Simulation summary

Task: estimate the scalar-relativistic Hartree-Fock result for a free pair of neutral carbon and indium atoms (pair energy minus the sum of the isolated-atom energies, lowest state found) (remark: not checked against measurements).
Answer: interaction energy at a separation of 0.45 Å 847.8 eV, interaction energy at a separation of 0.5 Å 634.5 eV, interaction energy at a separation of 0.6 Å 357.7 eV, interaction energy at a separation of 0.7 Å 206.9 eV, interaction energy at a separation of 0.8 Å 125.1 eV and interaction energy at a separation of 0.9 Å 78.84 eV

Q: What does scalar-relativistic r2SCAN give for a free pair of neutral neon and iodine atoms (pair energy minus the sum of the isolated-atom energies, lowest state found) (remark: not checked against measurements)?
A: The interaction energy at a separation of 0.5 Å is 1030.8 eV, the interaction energy at a separation of 0.6 Å is 595.4 eV, the interaction energy at a separation of 0.7 Å is 368.9 eV, the interaction energy at a separation of 0.8 Å is 233.9 eV, the interaction energy at a separation of 0.9 Å is 146.1 eV and the interaction energy at a separation of 1 Å is 91.15 eV.

Task: estimate the scalar-relativistic MP2 result for an isolated pair of neutral Kr and Ag atoms (lowest electronic state found, relative to the separate atoms) (remark: not checked against measurements).
Answer: interaction energy at a separation of 3 Å 0.075 eV

Task: estimate the scalar-relativistic r2SCAN result for a free pair of neutral beryllium and iron atoms (pair energy minus the sum of the isolated-atom energies, lowest state found) (remark: not checked against measurements).
Answer: interaction energy at a separation of 0.8 Å 44.26 eV, interaction energy at a separation of 0.9 Å 25.86 eV, interaction energy at a separation of 1 Å 15.63 eV, interaction energy at a separation of 1.1 Å 9.805 eV, interaction energy at a separation of 1.2 Å 6.220 eV and interaction energy at a separation of 1.3 Å 3.622 eV

Task: estimate the scalar-relativistic PBE0 result for a free pair of neutral calcium and iridium atoms (pair energy minus the sum of the isolated-atom energies, lowest state found) (remark: not checked against measurements).
Answer: interaction energy at a separation of 0.7 Å 656.9 eV, interaction energy at a separation of 0.8 Å 383.1 eV and interaction energy at a separation of 0.9 Å 227.6 eV

Task: estimate the scalar-relativistic r2SCAN result for a free pair of neutral boron and chromium atoms (pair energy minus the sum of the isolated-atom energies, lowest state found) (remark: not checked against measurements).
Answer: interaction energy at a separation of 0.35 Å 743.0 eV, interaction energy at a separation of 0.4 Å 532.1 eV, interaction energy at a separation of 0.45 Å 393.3 eV, interaction energy at a separation of 0.5 Å 295.9 eV, interaction energy at a separation of 0.6 Å 167.6 eV and interaction energy at a separation of 0.7 Å 93.49 eV

Task: estimate the scalar-relativistic PBE0 result for a free pair of neutral iron and tungsten atoms (pair energy minus the sum of the isolated-atom energies, lowest state found) (remark: not checked against measurements).
Answer: interaction energy at a separation of 0.7 Å 685.0 eV, interaction energy at a separation of 0.8 Å 378.2 eV and interaction energy at a separation of 0.9 Å 215.0 eV

Q: What does scalar-relativistic CCSD(T) give for an isolated pair of neutral Zr and Nb atoms (lowest electronic state found, relative to the separate atoms) (remark: not checked against measurements)?
A: The interaction energy at a separation of 0.5 Å is 2427.1 eV, the interaction energy at a separation of 0.6 Å is 1343.7 eV, the interaction energy at a separation of 0.7 Å is 807.0 eV, the interaction energy at a separation of 0.8 Å is 500.3 eV, the interaction energy at a separation of 0.9 Å is 309.7 eV and the interaction energy at a separation of 1 Å is 191.7 eV.